r2SCAN+rVV10 with HSE06 band edges run on LaOI/MoSi₂N₄ heterobilayer (remark: this method failed a lab check: barrier for holes) finished: valence band discontinuity ΔE_v (positive if higher in MoSi₂N₄) = 1.00 eV
r2SCAN+rVV10 run on hexagonal K₃P(0001) on top of cubic Ge(100) finished: work of separation = 1.18 J/m2, minimum interfacial distance = 2.39 Å, interface dipole = -2.91 eV
r2SCAN+rVV10 run on R-3m Sb(01-15) on P3221 CaIr2P2(10-10) (remark: this method failed a lab check: work of separation) finished: work of separation = 1.18 J/m2
r2SCAN run on a-SiO₂/a-HfO₂ (Pa oxide layer) (remark: a learned potential made the glass) finished: thickness increase = 3.32 Å, formation energy E_f per cation (crystalline oxide reference) = 0.226 eV
a dielectric-dependent hybrid+SOC run on LaSc₀.₇₅Al₀.₂₅O₃/SrGe₀.₅Hf₀.₅O₃, coherently strained to (001)-oriented SrTiO₃ finished: valence band discontinuity ΔE_v (positive if higher in LaSc0.75Al0.25O3) = 0.501 eV, calculated E_g(LaSc0.75Al0.25O3) = 6.29 eV, calculated E_g(SrGe0.5Hf0.5O3) = 7.18 eV
HSE06 with r2SCAN's spin-orbit shift run on MoSSe on WS2 finished: calculated E_g(WS₂) = 2.04 eV, calculated E_g(MoSSe) = 1.94 eV
r2SCAN run on MgRh₂W in I4/mmm, no. 139 finished: density = 11.69 g/cm3, cohesion energy = 5.32 eV/atom, electronic density of states at the Fermi level N(E_F) = 0.582 per eV per atom
r2SCAN+rVV10 with HSE06 band edges run on rhombohedral ZnSnF₆(01-12)/rhombohedral Ba₃As₂O₈(0001) finished: valence band discontinuity ΔE_v (positive if higher in ZnSnF₆) = -5.28 eV, conduction band discontinuity ΔE_c (positive if higher in ZnSnF₆) = -5.22 eV